{"compound": "Ca₃Bi₄Cr₂O₁₉ (calcium bismuth chromium oxide)", "space_group": "R3̄, no. 148", "method": "DFT-HSE06", "computed VBM–CBM gap [eV]": 2.81}
{"compound": "defect chalcopyrite CdAl₂Te₄", "space_group": "I4̄, no. 82", "method": "DFT-HSE06", "computed VBM–CBM gap [eV]": 2.57}
{"compound": "Mg₃ZnTe₄ (magnesium zinc telluride)", "space_group": "P4̄3m, no. 215", "system": "start: r²SCAN", "method": "GW (G0W0 from r2SCAN)", "computed VBM–CBM gap [eV]": 3.48}
{"compound": "YInTe2", "space_group": "R-3m", "method": "DFT-HSE06", "computed VBM–CBM gap [eV]": 0.41}
{"compound": "Ag₃(BF₄)Te", "space_group": "P4̄3m, no. 215", "method": "r2SCAN+rVV10", "computed VBM–CBM gap [eV]": 2.42}
{"compound": "ScHBr₂", "space_group": "P6₃/mmc, no. 194", "method": "an optimally tuned hybrid with spin-orbit coupling", "computed VBM–CBM gap [eV]": 4.65}
{"compound": "CuZn₂AlS₄ (copper zinc aluminum sulfide)", "space_group": "Pmn2₁, no. 31", "method": "DFT-HSE06", "computed VBM–CBM gap [eV]": 3.16}
{"compound": "Cu₂HgGeTe₂S₂", "space_group": "Fmm2, no. 42", "method": "DFT-HSE06", "computed VBM–CBM gap [eV]": 0.44}